First-principles data

P substituting for one Rh atom at a depth of 4.0 Å in Rh(110); r²SCAN+rVV10 on rescaled rev-vdW-DF2 geometries (remark: the same calculation in rev-vdW-DF2 missed its lab check on pure metals); substitution energy of P for Rh (P referenced to gas-phase PH₃ minus 3/2 H₂, Rh to solid Rh) -0.51 eV; segregation energy ΔE_seg referenced to a like site 5.2 Å beneath the surface (negative values favour this site) -0.02 eV
one substitutional arsenic atom on the molybdenum sublattice 2.4 Å below the hexagonal MoSi₂(10-11) surface terminated by silicon; RPBE on rescaled rev-vdW-DF2 geometries (remark: the same calculation in rev-vdW-DF2 missed its lab check on pure metals; metastable, as a structure with a displaced host atom lies over 1 eV lower); substitution energy of As for Mo (As referenced to gas-phase AsH₃ minus 3/2 H₂, Mo to solid Mo) 3.59 eV; segregation energy ΔE_seg referenced to a like site 4.6 Å beneath the surface (negative values favour this site) -0.78 eV
substitutional Al on the Ti site 1.3 Å below the Si-terminated C49-TiSi₂(021) surface, axes a < c < b, Al relaxes off the site; BEEF-vdW on rescaled rev-vdW-DF2 geometries (remark: the same calculation in rev-vdW-DF2 missed its lab check on pure metals; the real surface would probably be partly covered by its own adatoms); E_sub (Al replacing Ti, solid Al and Ti as references) 2.28 eV